Computed values

Crystal  Symmetry  Method  Magnetic moment [μB/atom]
Bi$_{2}$NbTi$_{5}$  P$\bar{4}$m2, tetragonal  r2SCAN  0.56
Ru$_{3}$SrO$_{12}$  R3c, rhombohedral  r2SCAN  0.12
HgCu$_{2}$Ba$_{3}$O$_{6}$  P4/mmm, tetragonal  r2SCAN  0.00
FeNiS$_{4}$  P2$_{1}$/c, monoclinic  r2SCAN  0.00
TcFe$_{2}$Br$_{8}$  C2/m, monoclinic  r2SCAN+U+rVV10  0.00
Zr2Mn12P7  P-6  r2SCAN  0.00
VCrPt6  P-6m2  r2SCAN  0.15
C12H12Cl2CoN2  P-1  r2SCAN+rVV10  0.00
Pu$_{3}$FeBa$_{4}$O$_{12}$  P$\bar{1}$, triclinic  r2SCAN+U  0.70
PuCs$_{2}$I$_{5}$Cl  Cm, monoclinic  r2SCAN+U  0.00
IrCu$_{3}$La$_{6}$Sr$_{2}$O$_{16}$  C2/m, monoclinic  r2SCAN  0.07
Zn$_{6}$W  Fm$\bar{3}$m, cubic  r2SCAN  0.03